Calculated properties

Calculations on Al diffusion along the Σ19 (116)[1-10] symmetric tilt grain boundary in bcc Mo with DFT-PBEsol (remark: the same calculation in r2SCAN missed its lab check) yield a segregation energy from its most stable site in bulk Mo (negative if bound) of -0.59 eV.